When the Ag_i defect in 4H-SiC is calculated with HSE06 + a hydrogenic model with r2SCAN's band mass (remark: a lower state may be missing; less sure for a partly filled d or f shell; the host's gap may be too narrow; this method missed its lab check), the transition level above valence band (+1/0) is 3.09 eV and the transition level below conduction band (+1/0) is 0.05 eV.
When P42/nmc tetragonal HfO2:(V,N), V on 3.12% of cation sites, N on 1.56% of anion sites (stress-free, one quasi-random Hf31VO63N cell) is calculated with HSE06 on r2SCAN+rVV10 geometries (remark: the same calculation in r2SCAN+rVV10 missed its lab check; the tetragonal cell is distorted, and is tetragonal only on average), the energy relative to the polar Pca21 phase is 50.8 meV per formula unit.
We ran ωB97M-V//ωB97X-D3(BJ) on the gas-phase ion-pair formation e⁻ + YCl3(OMe2) → YCl2(OMe2)⁺ + Cl⁻ + e⁻ (remark: not checked against measurements) and found that its thermochemical threshold energy at 0 K is 7.47 eV.
We ran r2SCAN+rVV10//rev-vdW-DF2 on the reaction Al(hfac)(CH3)2* → Al(hfac)(CH3)* + CH3* on Rh(111) (hfac: hexafluoroacetylacetonate) (remark: the same calculation in rev-vdW-DF2 missed its lab check; a bond is so stretched that an adsorbate may be little more than its pieces; the barrier may be far too high, as the path may not begin at the reactant's lowest pose; the path may not begin at the reactant's pose; the slab's lower magnetic state isn't used) and found that its activation barrier from the adsorbed reactant is 0.35 eV.
We ran ωB97M-V/SMD//B3LYP-D4 on aqueous Si–C hydrolysis by H2O in SiC or SiCO modeled as a Si(OH)3-CH2SiH3 cluster (3 further explicit waters, in pure water, associative path) (remark: this method missed its lab check) and found that its gas-phase electronic part of the Gibbs energy barrier at 25 °C is 122.7 kJ/mol, its continuum solvation part of the Gibbs energy barrier at 25 °C is 8.1 kJ/mol, its zero-point part of the Gibbs energy barrier at 25 °C is 4.6 kJ/mol, its thermal enthalpy part of the Gibbs energy barrier at 25 °C is -4.1 kJ/mol and its entropic (-TΔS) part of the Gibbs energy barrier at 25 °C is 51.9 kJ/mol.
When Si substituting for Sb at the (110) antiphase boundary in Ga1 Sb1 in F-43m, #216 (charge -1, relative to its site in the bulk) is calculated with r2SCAN (VASP) (remark: not checked against measurements), the site energy (1.2 Å from the fault's middle, beside 3 Ga and 1 Sb) is -0.114 eV, the site energy (3.2 Å from the fault's middle, beside 4 Ga) is 0.025 eV and the site energy (5.4 Å from the fault's middle, beside 4 Ga) is -0.003 eV.
We ran rev-vdW-DF2 on the elementary step NHNH* + * → NHN* + H* on Mo(110) (remark: this method missed its lab check) and found that its activation barrier from the adsorbed reactant is 1.17 eV and its energy of the transition state relative to the gas-phase reactant is -2.55 eV.
When the reaction Ge2H5* → GeH* + GeH4(g) (elimination from an adsorbed fragment; the group's GeH3 leaves with one of its own H atoms) at two bonded surface atoms (Ge-Ge2H5 and Ge-H) on otherwise H-passivated Si(110) surface (1.25 nm² cell) is calculated with ωB97M-V//r2SCAN+rVV10 with a CCSD(T) cluster correction (remark: not checked against measurements), the reaction energy (to the separated products) is 1.71 eV.
When an O atom (neighbours Zn at 1.96 Å (which has 4 O), In at 2.15 Å (5 O), In at 2.16 Å (5 O), Zn at 2.36 Å (6 O); H at 2.26 Å; 2.26 Å from the defect) at interstitial H (charge 0; as H on metal; nearest metals Zn at 1.7 Å, Zn at 1.8 Å, In at 2.4 Å, Zn at 2.5 Å and In at 3.2 Å) in am-InGaZnO4 is calculated with LAK on r2SCAN geometries (remark: a learned potential made the glass; this form is never the stable one in HSE06), the net s spin on the atom (in its PAW sphere) is 0.006 electrons and the net p spin on the atom (in its PAW sphere) is 0.169 electrons.
We ran DFT (LDA) on halite-type AlN with neodymium replacing 8.33% of the host cations (stress-free, one quasi-random Al44Nd4N48 cell) (remark: the same calculation in r2SCAN+rVV10 missed its lab check) and found that its energy relative to the wurtzite phase is 319.7 meV per formula unit.
We ran DFT-r2SCAN on an O atom (bonded to 3 In and 1 Zn; 3.63 Å from the defect) at interstitial H (charge -1; as a hydroxyl; nearest metals In at 2.5 Å, In at 2.8 Å, In at 2.8 Å, Ga at 2.8 Å and Zn at 2.9 Å) in a-InGaZnO (In:Ga:Zn = 10:1:1) (remark: not checked against measurements; a learned potential made the glass; it may ionize in a larger cell; metals trap two of the electrons, and in HSE06 such forms are almost never as stable as charge +1; includes a lasting rearrangement of the glass; without the cell's charged background, about 0.2 eV higher per unit of positive charge; with the core hole its sign may differ) and found that its initial-state O 1s binding-energy shift (relative to its element's mean in the defect-free film) is 0.06 eV and its initial-state O 1s binding-energy shift (relative to the same atom without the defect) is 0.03 eV.
We ran r2SCAN+rVV10 on the reaction O-H* + Si2Cl6 → O-Si(SiCl3)Cl2* + HCl (first ligand exchange; SiCl3 = trichlorosilyl) on hydroxylated α-Al2O3(0001), with 15.3 bridging OH per nm² (1.37 nm² cell) (remark: other bonds change too) and found that its zero-point correction to the reaction energy (from the separated reactants to the separated products) is -0.13 eV.